{"formula": "Hf2TeSe", "sg": "Imma, No. 74", "xc": "PET-OMAD-S (machine-learned potential)", "remark": "doubtful: it includes the strain energy of another functional's geometry", "enthalpy of mixing ΔH_mix from the P4/nmm end members HfTe and HfSe [meV/atom]": 0.230}
{"formula": "Hf4Te3Se", "sg": "I4mm", "xc": "r2SCAN", "remark": "doubtful: it includes the strain energy of another functional's geometry", "enthalpy of mixing ΔH_mix from the P4/nmm end members HfTe and HfSe [meV/atom]": 10.77}